Calculated properties

amorphous In-Ga oxide (In:Ga = 3:1), In atom (bonded to 6 O; 3.06 Å from the defect) at interstitial H (charge -1; as H on metal; nearest metals In at 1.8 Å, In at 2.1 Å, In at 3.1 Å, In at 3.5 Å and In at 3.7 Å)
functional: LAK on r2SCAN geometries
remark: such values missed their lab check, which had only other elements; a learned potential made the glass; usually not the lowest form at this charge
nuclear quadrupole interaction constant C_Q(¹¹⁵In): 156 MHz

amorphous InGaZnO4 of low density (4.75 g/cm³), In atom (bonded to 4 O; to 5 O without the defect; 2.53 Å from the defect) at an O vacancy holding one H (charge +1; as H on metal; the missing O was bonded to 1 In, 1 Ga and 2 Zn; nearest metals Zn at 1.7 Å, Zn at 1.9 Å, Ga at 2.2 Å, In at 2.5 Å and Zn at 3.1 Å)
functional: HSE06 on r2SCAN geometries
remark: such values missed their lab check, which had only other elements; a learned potential made the glass
nuclear quadrupole interaction constant C_Q(¹¹⁵In): 319 MHz

amorphous In-Ga-Zn oxide (In:Ga:Zn = 2:1:2), In atom (bonded to 6 O; 3.56 Å from the defect) at interstitial H (charge -1; as H on metal; nearest metals In at 1.8 Å, Zn at 1.8 Å, In at 3.0 Å, Zn at 3.1 Å and Zn at 3.2 Å)
functional: DFT-r2SCAN
remark: such values missed their lab check, which had only other elements; a learned potential made the glass; usually not the lowest form at this charge
nuclear quadrupole interaction constant C_Q(¹¹⁵In): -88 MHz
EFG asymmetry parameter η: 0.13

amorphous In-Ga-Zn oxide (In:Ga:Zn = 2:1:1), In atom (bonded to 5 O and 1 H; to 6 O without the defect; 2.04 Å from the defect) at an O vacancy holding one H (charge +1; as H on metal; the missing O was bonded to 1 In, 1 Ga and 1 Zn; nearest metals Zn at 1.7 Å, In at 2.1 Å, Ga at 2.5 Å, Ga at 3.0 Å and Zn at 3.6 Å)
functional: HSE06 on r2SCAN geometries
remark: such values missed their lab check, which had only other elements; a learned potential made the glass; includes a lasting rearrangement of the glass
nuclear quadrupole interaction constant C_Q(¹¹⁵In): -141 MHz